Calculated properties

crystal	space group	theory	remark	net spin moment [Bohr magnetons per atom]
Mg4Zr3	I4/mmm, No. 139	r²SCAN+rVV10	the magnetic order is undecided	0.14